Simulation summary

[DFT (PBEsol)] rhombohedral C4CrTi3 [R-3m], Mo atom occupying a Ti lattice site (site 2 of 2), substitution level 1/12 (remark: doubtful: the cells may differ in a second way, such as a distortion that only some of them made, so their differences needn't come from the stated change): density of states within about 0.4 eV of the Fermi level = 0.364 states/eV per atom, net spin moment of the cell = 0.000 μB, largest spin moment on one atom = 0.000 μB
[DFT (PBEsol)] monoclinic Mg3Ni8Sn [Cm]: density of states within about 0.4 eV of the Fermi level = 0.967 states/eV per atom
[r2SCAN+SOC] RhPt2B [Pmmn], neutral Pt-on-Rh antisite, 32-atom cell: density of states within about 0.4 eV of the Fermi level = 0.614 states/eV per atom
[DFT (PBEsol)] hexagonal AsLa2Sb [P6_3/mmc], neutral La-site vacancy, calculated in a cell of 32 atoms: density of states within about 0.4 eV of the Fermi level = 0.435 states/eV per atom
[DFT (PBEsol)] cubic Ni2Sc [Fd-3m], Zn atom occupying a Ni lattice site, 25% Zn substitution: density of states within about 0.4 eV of the Fermi level = 0.679 states/eV per atom
[r2SCAN meta-GGA] tetragonal BCo2 [I4/mcm], Au atom occupying a Co lattice site, substitution level 1/16: density of states within about 0.4 eV of the Fermi level = 0.669 states/eV per atom, spin polarisation near the Fermi level = -61.26 %, net spin moment of the cell = 19.8 μB, largest spin moment on one atom = 1.586 μB
[HSE06 hybrid DFT] Ag6InAl [R-3], Pb substituting for In, 1 in 4: density of states within about 0.4 eV of the Fermi level = 0.221 states/eV per atom
[r2SCAN+rVV10] tetragonal Co2CsSe2 [I4/mmm], Zn atom occupying a Co lattice site, 10% Zn substitution: density of states within about 0.4 eV of the Fermi level = 0.291 states/eV per atom, spin polarisation near the Fermi level = -70.53 %, net spin moment of the cell = 22 μB, largest spin moment on one atom = 2.224 μB
[HSE06 hybrid DFT] Ba3EuTi4O10 [I4/mmm]: density of states within about 0.4 eV of the Fermi level = 0.184 states/eV per atom, spin polarisation near the Fermi level = 43.45 %, largest spin moment on one atom = 6.905 μB
[HSE06 hybrid DFT] tetragonal Ge2Hf3 [P4/mbm], Ta atom occupying a Hf lattice site (6-fold site), 16.7% Ta substitution: density of states within about 0.4 eV of the Fermi level = 0.423 states/eV per atom
[mBEEF] Ti6Al2C [Fm-3m]: density of states within about 0.4 eV of the Fermi level = 0.935 states/eV per atom, spin polarisation near the Fermi level = -16.45 %, largest spin moment on one atom = 0.267 μB
[mBEEF] Ag4BiSb [F-43m]: density of states within about 0.4 eV of the Fermi level = 0.360 states/eV per atom
[HSE06 hybrid DFT] monoclinic PdPt3Te8 [C2/m], neutral Pd-on-Te antisite defect (site 3 of 3), calculated in a cell of 36 atoms (remark: doubtful: the cell, or its vacuum, may be too small for this result): density of states within about 0.4 eV of the Fermi level = 0.266 states/eV per atom
[r2SCAN meta-GGA] V3Mo2 [R-3m]: density of states within about 0.4 eV of the Fermi level = 0.918 states/eV per atom
[r2SCAN+SOC] PdAl [P213], Hf substituting for Pd, 1 in 16: density of states within about 0.4 eV of the Fermi level = 0.238 states/eV per atom
[DFT (PBEsol)] CaAl4 [I4/mmm], Sc substituting for Ca, 1 in 9: density of states within about 0.4 eV of the Fermi level = 0.421 states/eV per atom
[HSE06 hybrid DFT] tetragonal P2Ru4Y [P4_2/mnm], Cu atom occupying a Ru lattice site, substitution level 1/16: density of states within about 0.4 eV of the Fermi level = 0.482 states/eV per atom
[DFT (PBEsol)] triclinic O9Ti5 [P-1]: density of states within about 0.4 eV of the Fermi level = 0.527 states/eV per atom, spin polarisation near the Fermi level = 19.55 %, largest spin moment on one atom = 0.309 μB
[DFT (PBEsol)] orthorhombic Ba5Ca [Amm2], neutral Ca-on-Ba antisite defect (site 1 of 5), calculated in a cell of 36 atoms: density of states within about 0.4 eV of the Fermi level = 1.609 states/eV per atom
[BEEF-vdW] trigonal CoCuIrRh [P3m1]: density of states within about 0.4 eV of the Fermi level = 0.965 states/eV per atom, spin polarisation near the Fermi level = 0.66 %, largest spin moment on one atom = 1.876 μB
[r2SCAN-L] RuIrCuAl [P4mm]: density of states within about 0.4 eV of the Fermi level = 0.765 states/eV per atom
[TM] monoclinic Hf2Ni2Si3Zr [C2/m], Ga atom occupying a Si lattice site (next to 1 Hf, 3 Ni, 1 Si and 4 Zr), 8.33% Ga substitution: density of states within about 0.4 eV of the Fermi level = 0.559 states/eV per atom
[HISS] Ti4SnSiN2 [P-6m2]: density of states within about 0.4 eV of the Fermi level = 0.416 states/eV per atom
[optPBE-vdW] monoclinic Co3FeNi3Pt [P2/m], Mn atom occupying a Co lattice site (next to 2 Co, 2 Fe, 6 Ni and 2 Pt), substitution level 1/12: density of states within about 0.4 eV of the Fermi level = 1.128 states/eV per atom, spin polarisation near the Fermi level = -44.61 %, net spin moment of the cell = 40.5 μB, largest spin moment on one atom = 3.045 μB
[TM] double perovskite Ba2LiO6Os, neutral Li-site vacancy, calculated in a cell of 40 atoms: density of states within about 0.4 eV of the Fermi level = 0.472 states/eV per atom
[r2SCAN+D3(BJ)] tetragonal BiCu2Pd9 [P4/mmm], neutral Pd-site vacancy (site 3 of 4), calculated in a cell of 24 atoms: density of states within about 0.4 eV of the Fermi level = 0.779 states/eV per atom
[HISS] TiCuAl [I4mm], neutral Ti vacancy, 27-atom cell: density of states within about 0.4 eV of the Fermi level = 0.409 states/eV per atom
[OFR2] tetragonal Al3CoMn2 [P4/mmm], Sn atom occupying an Al lattice site (12-fold site), substitution level 1/12: density of states within about 0.4 eV of the Fermi level = 0.450 states/eV per atom, spin polarisation near the Fermi level = -27.92 %, net spin moment of the cell = 18.7 μB, largest spin moment on one atom = 2.434 μB
[HSE06 hybrid DFT] tetragonal Cu2F8La [I422] (remark: doubtful: the run may have ended in a false, metastable or unconverged electronic or spin state): density of states within about 0.4 eV of the Fermi level = 0.239 states/eV per atom, spin polarisation near the Fermi level = 100 %, largest spin moment on one atom = 0.511 μB
[r2SCAN+SOC] tetragonal AuBa2Ca [P4mm]: density of states within about 0.4 eV of the Fermi level = 0.973 states/eV per atom
[r2SCAN meta-GGA] tetragonal Ag2La5Sb [I4/mcm]: density of states within about 0.4 eV of the Fermi level = 1.194 states/eV per atom
[TM] tetragonal SeSiY2 [P4/mmm], neutral Y-site vacancy (next to 2 Se and 4 Si), calculated in a cell of 32 atoms: density of states within about 0.4 eV of the Fermi level = 0.355 states/eV per atom